{"compound": "CaNiGe2O6", "space_group": "C2/c", "method": "r2SCAN+U", "G [GPa]": 55.3, "Young modulus [GPa]": 143, "Poisson ratio": 0.29, "D_calc [g/cm3]": 4.79, "hydrostatic bulk modulus [GPa]": 111, "Ranganathan–Ostoja-Starzewski anisotropy index": 0.34}
{"compound": "Nb₅Sb₂Ta", "space_group": "P4̄m2, #115", "method": "r2SCAN meta-GGA", "unscreened free-electron (Drude) plasma energy [eV]": 2.42, "minimum unscreened ħω_p over polarizations [eV]": 2.36, "lowest volume plasmon energy E_p [eV]": 20.62, "solar absorptance of an opaque sample [%]": 40, "luminous transmittance of a 10 nm thick film [%]": 15, "hyperbolic window width [eV]": 0.00}